Calculations on Hf2IrGa2 (space group P4/mnc) with r2SCAN meta-GGA yield a formation energy of -0.78 eV/atom. With r2SCAN meta-GGA, we obtain for GaCuPt4 (space group C2/m, #12) a shear modulus of 67.7 GPa, a Young's modulus of 185 GPa, a Poisson ratio of 0.37, a density of 17.6 g/cm³, a hydrostatic bulk modulus of 232 GPa and a universal anisotropy index of 0.72. With r2SCAN+rVV10, we obtain for BiAuSr (space group P63mc, #186) a shear modulus of 25.7 GPa, a Young's modulus of 65.1 GPa, a Poisson ratio of 0.27, a density of 9.37 g/cm³, a hydrostatic bulk modulus of 39.6 GPa and a universal anisotropy index of 0.70. Calculations on CoRbCsBr4 (space group P21/m, #11) with r2SCAN+U+rVV10 yield a hole mass (along b) of 2.3 m_e, a hole mass (at 3° from a) of 6.3 m_e and a hole mass (at 3° from the normal to the ab plane) of 20 m_e. Calculations on pyroxene-type GaBiO3 with r2SCAN meta-GGA yield an electron effective mass of 0.37 m_e. Calculations on AgBaGe (space group Pmma, #51) with r2SCAN meta-GGA yield an absorption of a small sphere in water (400 to 700 nm) of 16 μm²/μm³ and an absorption of a small sphere in water (700 to 1350 nm) of 9.1 μm²/μm³. Calculations on LiHSeO3 (space group P212121, #19) with r2SCAN meta-GGA yield an elastic constant (C44) of 12.7 GPa, an elastic constant (C55) of 14.7 GPa and an elastic constant (C66) of 10.8 GPa. Calculations on BaLiB9O15 (space group R3c, #161) with r2SCAN meta-GGA yield an energy above hull of 0.0 meV/atom, a cohesive energy of 6.63 eV/atom and a density of 2.68 g/cm³. With r2SCAN meta-GGA, we obtain for CdAs2O6 (space group P-31m) an electrons per atom (filled shells, Cd 4d) of 9.9, a band centre from the valence band top (filled shells, Cd 4d) of -5.46 eV, an electrons per atom (filled shells, As 4s) of 0.7, a band centre from the valence band top (filled shells, As 4s) of -9.36 eV, an electrons per atom (filled shells, As 4p) of 1.2 and a band centre from the valence band top (filled shells, As 4p) of -5.17 eV. Calculations on Nb2RuZn3 (space group P63/mmc) with r2SCAN meta-GGA yield a bulk modulus of 176 GPa. With r2SCAN meta-GGA, we obtain for Sn4ZnCu3La2 (space group P-4m2, #115) a nearest neighbours (Cu–Sn) of 2.54 Å, a nearest neighbours (Zn–Sn) of 2.67 Å and a nearest neighbours (La–Sn) of 3.40 Å. With r2SCAN meta-GGA, we obtain for InAgZr6 (space group Pm-3, #200) a colour CIELAB (L*) of 84, a colour CIELAB (a*) of 4, a colour CIELAB (b*) of 3 and a colour CIELAB (C*) of 5.